Calculated properties

[r²SCAN] Mg substituting for Cu at the Σ5 (210)[001] symmetric tilt grain boundary in fcc Cu, one Mg atom per 0.14 nm² of boundary, pulled along its normal at 0 K with the lateral lattice held, 30-site bicrystal 3.6 Å across at its narrowest with boundaries 12 Å apart (remark: not checked against measurements; usually a few % past an instability): ideal tensile strength (maximum normal stress) = 13.1 GPa
[r²SCAN] the (10-11)[1-210] symmetric tilt grain boundary in hcp Ru, pulled along its normal at 0 K with the lateral lattice held, 28-site bicrystal 2.7 Å across at its narrowest with boundaries 14 Å apart, 450 eV cutoff (remark: not checked against measurements; usually a few % past an instability): ideal tensile strength (maximum normal stress) = 40.4 GPa
[r²SCAN] AlP (aluminum phosphide) (F-43m, #216), tensile loading in the [111] direction, uniaxial stress state (remark: this method missed its lab check): ideal tensile strength (first maximum of the true stress) = 18.3 GPa, theoretical strength as a fraction of the modulus of elasticity E = 0.113
[RPBE] PtCoO2 (R-3m), delafossite structure, in tension along [10-10], other stresses relaxed (remark: the same calculation in r2SCAN missed its lab check): ideal tensile strength (first maximum of the true stress) = 25.3 GPa
[r²SCAN] TaAl3 (I4/mmm), D022 structure, under a constant hydrostatic pressure of 4 GPa, in tension along [100], other stresses relaxed, stress and strain counted from the hydrostatic state (remark: not checked against measurements; in r2SCAN an instability sets in before the peak): ideal tensile strength (first maximum of the true stress) = 25.4 GPa, engineering tensile strain at peak stress = 14.6 %
[r²SCAN] Mo3Si (molybdenum silicide) (Pm-3n, #223), Cr3Si-type, uniaxial tension along [100], other stress components relaxed (remark: this method missed its lab check; in r2SCAN an instability sets in before the peak): ideal tensile strength (first maximum of the true stress) = 39.9 GPa, theoretical strength as a fraction of the modulus of elasticity E = 0.094
[PBEsol] TiO2 (P42/mnm), rutile-type structure, in tension along [001], other stresses relaxed (remark: the same calculation in r2SCAN missed its lab check; in r2SCAN an instability sets in before the peak): ideal tensile strength (first maximum of the true stress) = 50.8 GPa
[r²SCAN] ZrO2 (zirconium oxide) (P2_1/c, #14), monoclinic baddeleyite phase, a < b < c, β = 99°, [001] tension, all other stress components relaxed (remark: this method missed its lab check; the functionals may not fail in the same way; the crystal gives way abruptly): ideal tensile strength (first maximum of the true stress) = 15.7 GPa
[HSE06 on r2SCAN+rVV10 geometries] Sb2Te3 (R-3m, #166), tetradymite structure, tensile loading in the [10-10] direction, all other stress components relaxed to zero (remark: the same calculation in r2SCAN+rVV10 missed its lab check; a rough estimate, from a coarse k-mesh; in r2SCAN+rVV10 an instability sets in before the peak): theoretical tensile strength evaluated at the r2SCAN+rVV10 peak strain = 6.36 GPa
[PBEsol] Si (P6_3/mmc, #194), hexagonal-diamond structure, in tension along [2-1-10], other stresses relaxed (remark: the same calculation in r2SCAN missed its lab check): ideal tensile strength (first maximum of the true stress) = 17.8 GPa
[PBEsol] NiAl3 intermetallic (Pnma, #62), cementite-type structure, axes c < a < b, in tension along [001], other stresses relaxed (remark: the same calculation in r2SCAN missed its lab check): ideal tensile strength (first maximum of the true stress) = 9.88 GPa
[PBEsol] Al3Sc intermetallic (Pm-3m, #221), L1₂ structure, superimposed hydrostatic pressure of 4 GPa, [100] tension, other stresses relaxed, stress and strain relative to the pressurized cell (remark: not checked against measurements; in r2SCAN an instability sets in before the peak): ideal tensile strength (first maximum of the true stress) = 22.0 GPa, engineering tensile strain at peak stress = 30 %
[r²SCAN] ZrN (zirconium nitride) (Fm-3m, #225), tensile loading in the [210] direction, uniaxial stress state (remark: this method missed its lab check): ideal tensile strength (first maximum of the true stress) = 32.1 GPa, theoretical strength as a fraction of the modulus of elasticity E = 0.081
[r²SCAN] NbN (niobium nitride) (Fm-3m, #225), tensile loading in the [210] direction, uniaxial stress state (remark: this method missed its lab check; in r2SCAN the structure is unstable, or nearly so, even before it's strained; earlier instabilities weren't tested): ideal tensile strength (first maximum of the true stress) = 14.4 GPa, theoretical strength as a fraction of the modulus of elasticity E = 0.049